DFT results

the gas-phase reaction AsH2(tBu) → AsH2 + tBu was studied in PBE0-D3(BJ), where its As-C bond length to the leaving ligand in the reactant equals 1.999 Å, its sum of Wiberg-Mayer bond orders to the leaving ligand equals 0.93, its compliance-based force constant of the bond that breaks equals 210 N/m, its Bader charge of the leaving ligand in the reactant equals -0.21 e and its electronic dissociation energy with fragments kept at their geometries in the reactant equals 272 kJ mol⁻¹.

Within PBE0-D3(BJ)//ωB97X-D3(BJ), gaseous TaHCl3⁻ (triplet, anion of: trichlorohydridotantalum) (remark: the singlet is spin-contaminated, so the true gap is probably about twice this) is found to have an E(singlet) − E(triplet) of 0.30 eV.

N(CH3)2 on the Si-terminated C49-TiSi2(021) surface (a < c < b) was studied in RPBE//rev-vdW-DF2 (remark: the same calculation in rev-vdW-DF2 missed its lab check), where its formation energy taking CH4(g), NH3(g) and H2(g) as reference states equals 1.90 eV.

An O atom (bonded to 2 In and 2 Ga; 3.39 Å from the defect) at an O vacancy holding one H (charge +1; as H on metal; the missing O was bonded to 1 In and 2 Ga; nearest metals Ga at 2.1 Å, In at 2.3 Å, Ga at 2.7 Å, Ga at 3.3 Å and In at 3.5 Å) in a-InGaO (In:Ga = 3:1) was studied in HSE06 on r2SCAN geometries (remark: such values missed their lab check; a learned potential made the glass), where its ¹⁷O quadrupole coupling constant (C_Q) equals -1.73 MHz.

Within DFT-HSE06, P on Si's site next to P on Si's site in β-Si3N4 [P63/m] (charge -1, spin 1/2, about C1 symmetry, nucleus: Si with 4 N at 1.73 to 1.76 Å, 2.99 Å from the atom with the most spin) (remark: this charge is never the stable one; the isotropic part lacks core polarization) is found to have an isotropic hyperfine constant a(²⁹Si) of -33.8 MHz and an anisotropic HF interaction constant b for ²⁹Si (defined by A∥ = a + 2b) of -1.64 MHz.

Ni2Si thermal ALD (Ni(CH2CHCH2)2 → SiH4) on Ni-terminated delta-Ni2Si(100) (b < a < c) (doses: 10 Pa for 2 s then 100 Pa for 10 s, with 5 s purges) was studied in a mean-field microkinetic model on rev-vdW-DF2 (worse than guessing on published processes) (remark: this model missed its lab check; growth from the precursor alone may be false; the precursor already loosens a ligand as it lands; the model has no sink for the precursor's carbon, so any that stays limits growth; saturation is unsure, as dense layers rebuild the surface; unlimited, CVD-like growth from an endless supply of gas, off the film's composition, with solid C favoured), where its net Ni atom uptake per ALD cycle at 400 °C equals 95000 atoms/nm² and its net Si atom uptake per ALD cycle at 400 °C equals 190000 atoms/nm².

Within PBE0-D3(BJ)/SMD//B3LYP-D4, the aqueous cleavage of the Si-N bond of Si(OH)F2-NHSiH3 (a cluster model of silicon nitride) by HF (3 further explicit waters, etchant at 1 mol/L, associative path) (remark: this method missed its lab check; ωB97M-V's Si-N barriers are far below those from measured etch rates) is found to have an activation free energy at 25 °C (largest rise from the reactants or any earlier minimum) of 36.3 kJ mol⁻¹ and a log₁₀(k_TST/s⁻¹) per bond (25 °C, [etchant] = 1 M) of 6.4.

hydrogen interstitial in melt-quenched amorphous InGaZnO4 (3 K/ps) (model 6 (168 atoms/cell)) was studied in DD-PBE0 (remark: a learned potential made the glass; the activation energy is too high, to judge by measurements), where its macroscopic migration barrier, highest saddle on the easiest long-range path minus deepest-site energy, q = +1 equals 1.66 eV.

A free-standing [111] NW (diameter 0.99 nm) of cubic Cu [Fm-3m] (42 atoms per unit cell) was studied in PBEsol on rescaled r2SCAN geometries (remark: not checked against measurements), where its per-atom excess energy E_exc vs. bulk (0 K) equals 0.579 eV/atom and its effective surface energy γ_eff at 0 K (excess energy per nominal area) equals 2.03 J m⁻².

the gas-phase reaction ZnMe(NEt2) → ZnHMe + EtN=CHMe was studied in r2SCAN-D4//PBE0-D3(BJ) (remark: not checked against measurements), where its reaction enthalpy at 298 K equals 98.5 kJ mol⁻¹.

e + MoO2I → I + MoO2+ + 2e (dissociative ionization, gas phase) was studied in CCSD(T)//ωB97X-D3(BJ) (remark: not checked against measurements; some of this molecule's thresholds have a large triples correction), where its thermodynamic threshold energy at 0 K equals 11.71 eV.

dissociation of adsorbed CH3C(O)CC(CH3)O into CH3CCC(CH3)O* and O* on Al-terminated RuAl(100) was studied in harmonic transition-state theory on optB88-vdW//rev-vdW-DF2 (remark: the same calculation in rev-vdW-DF2 missed its lab check on barriers), where its lg(k_fwd/s⁻¹) at 200 °C equals 2.2, its lg(k_fwd/s⁻¹) at 300 °C equals 4.0, its lg(k_fwd/s⁻¹) at 400 °C equals 5.2 and its log10 of the backward rate constant in site⁻¹ s⁻¹ at 300 °C and unit coverages equals 5.1.

A surface Mo atom (bonded to H and 10 Mo, and to Si of the adsorbate; level with the adsorbate-free surface's top heavy atom; one of 2 alike) beside reacted SiH2 (split into SiH (on Mo) and H (on Mo)) on bare (110)-oriented molybdenum surface (at a coverage of 0.89/nm²) was studied in PBEsol ΔSCF on r2SCAN+rVV10 geometries (remark: its lab check passed, but had no case like this; other products may be lower), where its binding energy of the Mo 3d5/2 photoemission line (zero at the Fermi level, calibrated using one measured line) equals 227.70 eV and its molybdenum 3d5/2 core-electron binding energy shift (ΔCEBE) from the same level in the substrate equals -0.20 eV.

Within r2SCAN+rVV10, the reaction P-O + H2 → P-H + H-O of one molecule with one P-O bond in borophosphosilicate glass (BPSG) with 3 B and 2 P atoms per 14 Si atoms (Si28B6P4O75 cell) (at one 1.58 Å bond picked for a low transition state, with the attacked P bonded to 4 O, and the leaving O to 1 P and 1 Si at an angle of 122° to the bond, with the molecule beside it, before it reacts) (remark: the glass is a bond-switching model) is found to have a separation between the P under attack and the departing O of 1.58 Å, an interatomic distance from the attacked P center to the attacking H of the reacting molecule of 5.77 Å, a distance of the transferred hydrogen from the incoming molecule's attacking hydrogen of 0.75 Å and a separation between the departing oxygen and the hydrogen being transferred of 6.13 Å.

Within r2SCAN with HSE06 band edges, a Ta atom occupying a Hf lattice site (Ta_Hf) in monoclinic ZrHfO4 [P2_1] (atomically ordered alloy, growth limit most favourable to defect formation, tantalum and hafnium chemical potentials of -0.09 and -2.83 eV, respectively, measured from the elements) (remark: not checked against measurements) is found to have a ΔE_f(q = +1) with the Fermi energy at the VBM of -3.90 eV, a ΔE_f(q = 0) with the Fermi energy at the VBM of 0.70 eV, a ΔE_f(q = -1) with the Fermi energy at the VBM of 5.61 eV, a ΔE_f(q = -2) with the Fermi energy at the VBM of 10.61 eV, a ΔE_f(q = -3) with the Fermi energy at the VBM of 15.63 eV and a defect formation energy E^f for a mid-gap Fermi level of -1.05 eV.

the wet-etch step in which aqueous F⁻ breaks the Si-C bond of the SiC or SiCO model cluster Si(OH)3-CH2CH2SiH3 (with 3 extra explicit water molecules and 1 M etchant, via an associative route) was studied in ωB97M-V/SMD//B3LYP-D4 (remark: this method missed its lab check), where its Gibbs energy change ΔG for forming the prereaction complex from the separated reactants at 25 °C equals 14.8 kJ mol⁻¹, its ΔG‡(TS1) vs. separated reactants (Si–F formation, 25 °C) equals 52.7 kJ mol⁻¹, its ΔG_IM relative to the sum of the isolated reactants (adduct intermediate, T = 25 °C) equals 38.5 kJ mol⁻¹, its Gibbs energy at 25 °C of the second transition state, where the Si–C bond is cleaved and hydrogen is transferred, referenced to infinitely separated reactants equals 166.2 kJ mol⁻¹ and its Gibbs free energy change from the separated reactants to the product complex at 25 °C equals -61.8 kJ mol⁻¹.

the transition state of the gas-phase protolysis WH2Cp2 + HI → WH2CpI + CpH (on the S = 0 spin surface) was studied in ωB97X-D3(BJ), where its unsigned imaginary frequency ν_i equals 336 cm⁻¹, its r(W–H) for the extra bond linking the two reactants equals 2.35 Å, its W–H Mayer BO (additional inter-reactant bond) equals 0.14 and its Hirshfeld charge of the first reactant fragment equals 0.57 e.

gaseous TaBr (name: tantalum monobromide) was studied in ωB97M-V//ωB97X-D3(BJ) (remark: the singlet is spin-contaminated, so the true gap is probably about twice this; a ground state's spin is unsure), where its E(singlet) − E(triplet) equals 0.32 eV.

gaseous Si(NMe2) (name: (dimethylamido)silicon) was studied in ωB97M-V//ωB97X-D3(BJ) (remark: not checked against measurements), where its vertical ionization energy equals 6.32 eV and its IE_ad equals 6.23 eV.

Within DFT-r2SCAN, arsenic substituted for silicon at the (103)[010] symmetrical tilt grain boundary in C11b-structured WSi2 (most favorable segregation site, 1 solute per 1.00 nm²) is found to have a nearest W neighbor distance of the As solute of 2.61 Å, a nearest Si neighbor distance of the As solute of 2.69 Å, a Bader charge on the As solute atom of -0.58 e and a Voronoi polyhedral volume of the As solute atom of 14.1 Å^3.

Within r2SCAN-D4//ωB97X-D3(BJ), the gas-phase dissociative ionization e⁻ + Ir(Me-amd)(C2H4)2 → Ir(Me-amd)(C2H4)⁺ + C2H4 + 2 e⁻ (Me-amd: N,N'-dimethylacetamidinato) (remark: not checked against measurements) is found to have a thermodynamic threshold energy at 0 K of 8.30 eV.

Within r2SCAN + Boltzmann transport with a constant mean free path, orthorhombic Sn4Cu4Y3 [Immm] (crystal structure from r²SCAN, cell edges a, b, c in order of increasing length) (remark: this method missed its lab check; so anisotropic that a polycrystal's value can lie far from the mean) is found to have an apparent carrier density 1/(e·abs(⟨R_H⟩)) at 295 K of 0.575 ×10²² cm⁻³ and a Hall mobility per nm of mean free path at 295 K of 3.23 cm²/(V s).

Tricarbonyl(trimethylenemethane)ruthenium adsorbed on a full inhibitor layer of C6H6 (bound by C6H6 → C6H6*; 2.5 per nm²), less one molecule per cell, on bare Ru(0001) (1.57 nm² cell) was studied in rev-vdW-DF2//r2SCAN+rVV10 (remark: not checked against measurements), where its molecular E_ads, negative for exothermic adsorption equals -3.50 eV.

Within DFT-HSE06, an O vacancy near the interface of amorphous HfO2 on amorphous In3GaZn2O8 (4.4 Å into the amorphous HfO2 from interface 1, at a site bonded to 3 Hf) (remark: one site in one model) is found to have a net spin magnetic moment in charge state +1 of 1 μB, a shortest Hf–Hf internuclear distance across the vacancy with defect charge q = +1 of 3.37 Å and a Hirshfeld spin moment of the Hf atom carrying the most spin, charge state +1 of 0.31 μB.